DFT results

compound	symmetry	case	functional	remark	lowest charge at which the defect is stable [e]
InGaZnO4	P2/m	N on O's site next to interstitial F, an ordered alloy	HSE	N_O–F_i can rearrange into a lower defect; shallow levels aren't counted	-2
monoclinic HfO2	-	Ba–S complex (BaHf–SO)	HSE	shallow levels aren't counted	-2